Simulation summary

Compound  Symmetry  Case  Functional  Result  experimental value
Sr2Co2O5  Pmc21, No. 26  -  r2SCAN+U  energy advantage of parallel spin alignment over the best alternative arrangement -171 meV per magnetic atom  -
RbGd3S5  Cmcm, No. 63  -  PBE  cell volume per atom 26.9 Å3/atom  -
Rb2AgInBr6  R-3, No. 148  -  HSE06  calculated Eg (direct) 2.32 eV  -
Sc2MgAu4Ga2  Amm2, No. 38  -  r2SCAN  E_f -0.67 eV/atom  -
BiTeI  P3m1, No. 156  -  rev-vdW-DF2  cell volume per atom 38.3 Å3/atom  -
ZnVP2O7  P21/c, No. 14  -  r2SCAN+U  largest local moment 2.27 μ_B; saturation magnetisation μ_0M_s 0.00 T; energy advantage of parallel spin alignment over the best alternative arrangement -4 meV per magnetic atom  -
Th(CO3)2  P42/nmc, No. 137  -  r2SCAN+rVV10  calculated energy band gap 4.91 eV  -
CuOCN  R3m, No. 160  -  r2SCAN+rVV10  calculated Eg (direct) 1.77 eV  -
AuBe5-type ZrNi5  F-43m, No. 216  -  PBE  net magnetization 0.10 μB per atom  -
MgNiO2(OH)2  Pm, No. 6  spin-restricted  r2SCAN  calculated energy band gap 0.82 eV  -
Cs3LiSn4  Cmcm, No. 63  -  r2SCAN  cell volume per atom 43.8 Å3/atom  -
Rb2TlLuF6  P21/c, No. 14  -  HSE06  calculated energy band gap 6.42 eV  -
K2Mg(CO3)2  R-3m, No. 166  -  HSE06  calculated Eg (direct) 6.24 eV; calculated density 2.74 g/cm³; decomposition energy ΔEd (compound minus competing phases) -5 meV per atom  density 2.671 g/cm³ (single crystal)
CsSnBr3  Pbam  -  r2SCAN+rVV10  net magnetization 0.00 μB per atom  -
NaSiBS4  I-4, No. 82  -  r2SCAN  calculated density 2.33 g/cm³; cohesive energy 4.21 eV/atom  -
NaLiSiF6  P-31c  -  r2SCAN  E_f -3.37 eV/atom  -